We ran DFT-PBEsol on ordered ZnS<sub>0.5</sub>Te<sub>0.5</sub> in P3m1 (+2% uniaxial strain along [11-20]) (remark: without LO-TO splitting) and found that its highest optical phonon frequency at Γ is 322 cm⁻¹.
We ran DFT-r2SCAN on Sc<sub>2</sub>RuSn in P4/mmm and found that its average volume per atom is 19.8 Å3/atom.